Simulation summary

gas-phase dissociative electron attachment e⁻ + InH2Ph → InHPh⁻ + H | CCSD(T)//ωB97X-D3(BJ) (remark: not checked against measurements) | Eth (thermochemical, 0 K) 1.39 eV
amorphous indium zinc oxide with an atomic In:Zn ratio of 1:1, In atom (neighbours O at 2.11, 2.16, 2.19, 2.20, 2.26 and 2.37 Å; nearest metal Zn at 2.92 Å; 5.16 Å from the defect) at an O vacancy (charge +1; the missing O was bonded to 2 In and 2 Zn; nearest metals Zn at 1.9 Å, In at 2.0 Å, In at 2.1 Å, Zn at 2.3 Å and Zn at 3.1 Å) | r2SCAN meta-GGA (remark: not checked against measurements; a learned potential made the glass; it may ionize in a larger cell; this method's Ga and In couplings were 30 to 70% too small in two measured radicals; the isotropic part lacks core polarization; this form is never the stable one in HSE06) | isotropic hyperfine interaction with the indium-115 nucleus 98.0 MHz | principal ¹¹⁵In hyperfine coupling constant of least magnitude 96.0 MHz | principal ¹¹⁵In hyperfine coupling constant of intermediate magnitude 96.0 MHz | principal hyperfine parameter Aii of ¹¹⁵In (largest in magnitude) 100 MHz
[Zn(CH3S)(H2O)4]⁺ cation in water, trigonal bipyramidal, singlet, ligand bound by 1 thiol S; ligand, in any protonation state: methanethiolate | ωB97M-V/SMD//B3LYP-D4 with 12 explicit outer waters | sum of IAO charges on the outer-shell water molecules 0.27 e
amorphous Si2N2O surface bearing 1.7 NH2 groups, 3.4 OH groups and 3.4 NH groups per square nanometer, etch step (*NH)2(*O)SiF + HF(g) → (*NH)(*O)SiF2 + *NH2 (HF breaking the Si-N back bond), site: Si, initial bonds (Å): F 1.59, O 1.64, N 1.69, N 1.71, bond broken: 1.71 Å, cell area: 1.18 nm² | HSE06-D3(BJ)//r2SCAN+rVV10 (remark: not checked against measurements; one patch of a glass that a learned potential made; one site of one small amorphous model; the surface is metastable, as it has a lower form) | energy of adsorption before reaction (negative = favourable) -0.61 eV
gaseous Ta(NtBu)(NMe2), name: (tert-butylimido)(dimethylamido)tantalum | binary-encounter-Bethe (BEB) theory on Hartree-Fock orbitals with an ωB97M-V threshold (remark: not checked against measurements; Hartree-Fock's electronic state may differ from DFT's) | total cross section for ionization by electron impact at 50 eV 24.8 Å² | total cross section for ionization by electron impact at 70 eV 26.0 Å² | total cross section for ionization by electron impact at 100 eV 25.1 Å² | total cross section for ionization by electron impact at 200 eV 19.7 Å² | total cross section for ionization by electron impact at 500 eV 11.5 Å² | total cross section for ionization by electron impact at 1000 eV 6.97 Å²
amorphous form of In2O3, O vacancy (charge +1; the missing O was bonded to 4 In; nearest metals In at 2.0 Å, In at 2.3 Å, In at 2.4 Å, In at 2.8 Å and In at 4.0 Å) | LAK on r2SCAN geometries (remark: not checked against measurements; a learned potential made the glass; it may ionize in a larger cell; this form is never the stable one in HSE06) | square root of the second central moment of the full EPR spectrum due to In, Ga and H hyperfine interactions 351.0 mT | second-moment width √M2 of the full In, Ga and H ESR hyperfine envelope omitting the nucleus with the largest share of M2 30.8 mT | spin participation ratio (as a fraction of a cell of about 180 atoms) 0.046
reaction 6 Al(CH3CH(CH2)CH3)3(g) + Ru(CO)4(g) → RuAl6(s) + 9 CH3CH(CH3)CH3(g) + 9 CH3C(CH2)CH3(g) + 4 CO(g) | RPBE//rev-vdW-DF2 (remark: this method missed its lab check, putting depositions too far uphill) | ΔE_rxn (electronic) -3.70 eV | ΔG at 200 °C with each gas at 1 bar -14.86 eV | ΔG at 300 °C with each gas at 1 bar -17.04 eV | ΔG at 400 °C with each gas at 1 bar -19.18 eV
isolated Ta adatom on Al(111), prior to any reaction with the substrate | r2SCAN+rVV10 (remark: this method missed its lab check) | adsorption energy relative to the isolated gas-phase atom (positive = exothermic) 4.30 eV
free-standing ZrO2 slab (parent phase: polar orthorhombic Pca21, orientation: (111), cation layers: 10), c as the polar axis, unpassivated | r2SCAN+rVV10 (remark: not checked against measurements) | mean cation–anion bond length in cation layer 7 (numbered from the positively polarized face) 2.138 Å | mean cation–anion bond length in cation layer 8 (numbered from the positively polarized face) 2.137 Å | mean cation–anion bond length in cation layer 9 (numbered from the positively polarized face) 2.140 Å | mean cation–anion bond length in cation layer 10 (numbered from the positively polarized face) 2.123 Å
regular Si-Si bond site in the near-interface region of Si(001) with a nitrided SiO2 dielectric, 1.2 Å into the Si from interface 1, total charge 0, reaction: Si-Si + HCl → Si-Cl + H-Si | HSE06 + transition-state theory with a kT/h prefactor (remark: one path at one site in one model; a route with other bond changes is lower; more than one step, with one saddle converged; not checked against measurements) | log10 of the ZPE-corrected forward rate constant in s⁻¹ at 125 °C -9.5 | log10 of the ZPE-corrected forward rate constant in s⁻¹ at 400 °C -0.1 | log10 of the reverse-reaction rate per second with zero-point vibrational energy correction, 125 °C -8.5 | log10 of the reverse-reaction rate per second with zero-point vibrational energy correction, 400 °C 0.5
alpha-quartz SiO2 (space group P3221, #154), nearest-neighbor C_O–Al_Si pair, charge +1, C1 symmetry, local vibrational mode: the only one, mainly a stretch of O-C | RPBE at r2SCAN's lattice (remark: its lab check passed, but had no case like this) | harmonic vibrational wavenumber 1411 1/cm
In-Ga-Zn oxide (amorphous, 2:1:3 metal atomic ratio), H atom (neighbours Ga at 1.58 Å (which has 3 O), Zn at 2.05 Å (4 O); nearest O at 2.40 and 2.62 Å) at an O vacancy holding one H (charge +1; as H on metal; the missing O was bonded to 1 In, 2 Ga and 1 Zn; nearest metals Ga at 1.8 Å, Zn at 2.0 Å, Ga at 2.3 Å, In at 2.6 Å and In at 3.3 Å) | LAK on r2SCAN geometries (remark: such values missed their lab check, which had only other elements; a learned potential made the glass) | ²H QCC (C_Q) 0.068 MHz | quadrupolar asymmetry parameter ηQ 0.21
an O vacancy with 2 La in place of 2 Hf beside it near the interface of amorphous HfO2 on amorphous In2O3, 1.0 Å into the amorphous HfO2 from interface 1 | HISS (remark: one site in one model; a lower structure may be missing; a hybrid's energy for a metal is a doubtful reference; not checked against measurements) | passivation reaction energy (negative if exothermic) exchanging atoms with double hcp La and hcp Hf (Fermi level at mid-gap of amorphous In2O3) 5.72 eV
the reaction CHCCHCHCCH* → CHCCHCHCC* + H* on Mo(111) | harmonic transition-state theory on rev-vdW-DF2 (remark: this method missed its lab check on barriers) | log10 of the forward rate coefficient in s⁻¹ at 200 °C 8.4 | log10 of the forward rate coefficient in s⁻¹ at 300 °C 9.2 | log10 of the forward rate coefficient in s⁻¹ at 400 °C 9.9 | log₁₀(k_−1/s⁻¹), reverse step, per site with θ = 1 for each reacting adsorbate, T = 300 °C 5.9 | log10 of the reaction probability per gas-surface collision at 300 °C 0.0
solid Cd(Me)2, molecular crystal, SG P21/c, 4 f.u./primitive cell | rev-vdW-DF2 (remark: this method missed its lab check on differences between like compounds) | zero-point energy difference (gas − solid) -2.7 kJ mol⁻¹
bare RuAl(110), surface Ru atom (bonded to 6 Al and 4 Ru, and to 2 F of the adsorbate; 0.1 Å above the adsorbate-free surface's top heavy atom) beside reacted hexafluorobutadiene (split into 3 × F (on Al and Ru) and C4F3 (on Al and Ru)), coverage 1.00 per nm² | r2SCAN ΔSCF on r2SCAN+rVV10 geometries (remark: its lab check passed, but had no case like this; other products may be lower) | ΔEB(Ru 3d5/2) relative to the substrate line 0.08 eV | initial-state term of ΔEB(Ru 3d5/2) relative to the substrate line 0.26 eV | final-state contribution to the Ru 3d5/2 core-level shift relative to the substrate peak -0.18 eV